[r2SCAN on HSE06 geometries] monoclinic ZrO₂, defect pair of Cl replacing O and Nb replacing Zr, charge +1, spin 1/2, on the O site with 3 Zr at a mean 2.09 Å, about C1 symmetry, nucleus: Zr with 7 O at 2.05 to 2.26 Å, 3.48 Å from the atom with the most spin (remark: hardly checked against measurements for such a metal; the isotropic part is numerically unsure by about 3 MHz; the isotropic part lacks core polarization; in a test radical the isotropic part was over 25% off the all-electron value): ⁹¹Zr Fermi contact term A_iso = -6.61 MHz